- La₃Fe₆Si₂Ge (C2/m): DFT-HSE06 (remark: doubtful) ΔE_mix vs. R-3m LaFe₂Si and R-3m LaFe₂Ge -0.259 meV atom⁻¹